LDA gives Mo6GaSb (Pm-3) a density of states within about 0.2 eV of the Fermi energy of 0.475 states/eV per atom.